DFT results

When the reaction Hf(NMe2)4 → C8H23HfN4* + H* (by C-H scission; Hf(NMe2)4 = tetrakis(dimethylamido)hafnium) on Mo(110) (clean surface) (1.12 nm² cell) is calculated with r2SCAN+rVV10, the atoms-in-molecules (AIM) charge of the reacting Mo atom at the transition state is 0.18 e, the atoms-in-molecules (AIM) charge of the reacting C atom at the transition state is 0.17 e and the atoms-in-molecules (AIM) charge of the reacting H atom at the transition state is -0.18 e.